CoPt3Ni2Al5Cd (P1), far pair / DFT (PBEsol) (remark: not the ground state; doubtful: the cell, or its vacuum, may be too small for this result) / defect–defect interaction energy (negative if attractive) 0.082 eV
orthorhombic CaTiO3 (Pnma), Sc substituting for Ti, 1 in 8 / DFT (PBEsol) (remark: doubtful) / net spin magnetization integrated over the cell 0.181 μ_B / maximum local spin moment 0.011 μ_B
CdZnO2 (Pna21), (100) surface, 14.7 Å film / optPBE-vdW / electron affinity χ 5.3 eV
BaMnFeP2 (100) surface (I-4m2), 5.7 Å film / PBEsol+DMFT / largest local d moment surviving at long times in the paramagnet 3.321 μ_B / max. instantaneous d moment 3.505 μ_B
Ti6Ta2Mo (P-3) / HSE06 hybrid DFT / density of states within about 0.2 eV of the Fermi energy 0.511 states/eV per atom
KNaGdTaO5 (P4/nmm), (100) surface, 8.5 Å film / HSE06 hybrid DFT (remark: doubtful: it includes the strain energy of another functional's geometry) / surface energy 0.7 J/m²
Zr3Se4Te2, neutral selenium vacancy (V(Se)) (site 2 of 2) in a sheet, 27-atom cell, from the pure elements / DFT-LDA (remark: doubtful: it includes the strain energy of another functional's geometry) / E_f 2.9 eV
LaCuZnGa2 (I-4m2), substitutional nickel impurity at the copper site (Ni(Cu)), 1 in 5 / DFT (PBEsol) / energy of substitution -0.1 eV